Calculated properties

We ran r2SCAN on the tetragonal RuRh8 (211) surface (I4/mmm) and found that its work function Φ is 4.69 eV.
We ran r2SCAN on the (001) surface of NbNiAs2 (Pnma) (no spin) and found that its work function Φ is 5.01 eV.
We ran r2SCAN+rVV10 on the rhombohedral GaSb2Te4 (0001) surface (R-3m) and found that its work function Φ is 4.75 eV.
We ran r2SCAN on the monoclinic Ni6Zn5Al (121) surface (P2/m) (no spin) and found that its work function Φ is 4.87 eV.
When the orthorhombic TaW3 (114) surface (Immm) is calculated with r2SCAN+rVV10, the work function Φ is 4.47 eV.
We ran r2SCAN on the orthorhombic Cu3Zn2Al (151) surface (Cmmm) and found that its work function Φ is 4.55 eV.
When the trigonal Hf4CN (01-13) surface (P-3m1) is calculated with r2SCAN, the work function Φ is 3.41 eV.
When the (201) surface of RaRhP (P213) is calculated with r2SCAN, the work function Φ is 2.84 eV.
We ran r2SCAN+rVV10 on the tetragonal Pd5HgZn2 (116) surface (I4/mmm) and found that its work function Φ is 4.70 eV.
We ran r2SCAN on the tetragonal La4Cu2O (112) surface (I4/mmm) and found that its work function Φ is 3.06 eV.
When the monoclinic Pa3Au4Zn2 (112) surface (C2/m) is calculated with r2SCAN+rVV10, the work function Φ is 3.76 eV.
We ran r2SCAN on the orthorhombic SrPtSn (101) surface (Pnma) and found that its work function Φ is 2.49 eV.
When the triclinic Ni7PdSn8 (010) surface (P-1) (no spin) is calculated with r2SCAN, the work function Φ is 4.41 eV.
We ran r2SCAN on the (10-11) surface of ScNb2B6 (P6/mmm) and found that its work function Φ is 3.76 eV.
When the tetragonal Mn4RuGa5 (110) surface (P4/mmm) is calculated with r2SCAN, the work function Φ is 4.56 eV.
We ran r2SCAN on the hexagonal Cr2GaC (10-10) surface (P6_3/mmc) and found that its work function Φ is 4.50 eV.
We ran r2SCAN on the (201) surface of Nb2VC3 (C2/m) and found that its work function Φ is 3.99 eV.
We ran r2SCAN on the monoclinic Mo3Al8 (112) surface (C2/m) and found that its work function Φ is 4.33 eV.
When the orthorhombic Hf2TiN (010) surface (Immm) is calculated with r2SCAN, the work function Φ is 3.41 eV.
We ran PBEsol on the L21 MgNi2Sb (110) surface (no spin) and found that its work function Φ is 4.14 eV.
When the tetragonal Ba5AlI4 (121) surface (I4/m) is calculated with r2SCAN, the work function Φ is 2.11 eV.
When the tetragonal Ti5Te4 (110) surface (I4/m) is calculated with r2SCAN, the work function Φ is 4.00 eV.
We ran r2SCAN on the hexagonal Zr3O (11-20) surface (P6_322) and found that its work function Φ is 3.56 eV.
When the orthorhombic MoNi3 (001) surface (Pmmn) (no spin) is calculated with r2SCAN, the work function Φ is 4.88 eV.